First-principles data

Crystal, Case, Functional, Remark, Bare-surface work function Φ_0 [eV]
adsorbate-free Cu(100) surface, "ordered monolayer of the phosphonic acid C6H7O3P (R-PO(OH)2 → RPO3H* + ½ H2, R = phenyl), packing density 4.51 molecules/nm², 2 per supercell", optB88-vdW on rev-vdW-DF2 geometries, not checked against measurements; noisy by about 0.05 eV, 4.83
adsorbate-free Ru(0001) surface, "ordered monolayer of the alkyne C20H38 (R-C≡CH → RCC* + ½ H2, R = octadecyl), packing density 4.54 molecules/nm², 2 per supercell", optB88-vdW on rev-vdW-DF2 geometries, not checked against measurements; noisy by about 0.05 eV, 5.32
adsorbate-free Ta(110) surface, "ordered monolayer of the carboxylic acid C5H10O2 (R-COOH → RCOO* + ½ H2, R = butyl), packing density 4.35 molecules/nm², 1 per supercell", rev-vdW-DF2, not checked against measurements, 5.03
bare (100) surface of TiN, "ordered monolayer of the alkyne C6H10 (R-C≡CH → RCC* + ½ H2, R = butyl), packing density 4.48 molecules/nm², 2 per supercell", optB88-vdW on rev-vdW-DF2 geometries, not checked against measurements; noisy by about 0.05 eV, 3.18
adsorbate-free W(110) surface, "ordered monolayer of the carboxylic acid C3H6O2 (R-COOH → RCOO* + ½ H2, R = ethyl), packing density 3.54 molecules/nm², 1 per supercell", r2SCAN+rVV10 on rev-vdW-DF2 geometries, not checked against measurements, 5.01
adsorbate-free Mo(110) surface, "ordered monolayer of the phosphonic acid C12H27O3P (R-PO(OH)2 → RPO3H* + ½ H2, R = dodecyl), packing density 3.58 molecules/nm², 1 per supercell", optB88-vdW on rev-vdW-DF2 geometries, not checked against measurements; noisy by about 0.05 eV, 4.85
adsorbate-free Ag(111) surface, "ordered monolayer of the thiol C8H18S (R-SH → RS* + ½ H2, R = octyl), packing density 4.63 molecules/nm², 1 per supercell", rev-vdW-DF2, not checked against measurements, 4.77
adsorbate-free Au(111) surface, "ordered monolayer of the thiol C6HF5S (R-SH → RS* + ½ H2, R = pentafluorophenyl), packing density 3.43 molecules/nm², 2 per supercell", BEEF-vdW on rev-vdW-DF2 geometries, not checked against measurements; without the herringbone reconstruction, 5.37
adsorbate-free Co(0001) surface, "ordered monolayer of the phosphonic acid C2H7O3P (R-PO(OH)2 → RPO3H* + ½ H2, R = ethyl), packing density 3.81 molecules/nm², 1 per supercell", optB88-vdW on rev-vdW-DF2 geometries, not checked against measurements; noisy by about 0.05 eV, 5.23
adsorbate-free Ir(111) surface, "ordered monolayer of the carboxylic acid C19H38O2 (R-COOH → RCOO* + ½ H2, R = octadecyl), packing density 3.93 molecules/nm², 1 per supercell", rev-vdW-DF2, not checked against measurements, 5.78